First-principles data

copper diffusion in the Ru lattice by RPBE (remark: the same calculation in r2SCAN missed its lab check) -> activation energy of diffusion, E_a, with any defect formation energy included 4.43 eV